formula  system  theory  remark  change in s-orbital occupation in the atomic sphere relative to the same atom in the defect-free structure
InGaZnO4 in a low-density amorphous state at 5.24 g/cm³  In atom (with a share of the trapped electrons; neighbours O at 2.05, 2.10, 2.15 and 2.22 Å; nearest metal In at 2.81 Å; 5.82 Å from the defect) at an O vacancy holding one H (charge -1; as H on metal; the missing O was bonded to 2 Ga and 1 Zn; nearest metals Ga at 1.8 Å, Zn at 2.0 Å, Ga at 2.8 Å, Zn at 3.1 Å and Zn at 3.6 Å)  r2SCAN  a learned potential made the glass; it may ionize in a larger cell; metals trap two of the electrons, and in HSE06 such forms are almost never as stable as charge +1  0.05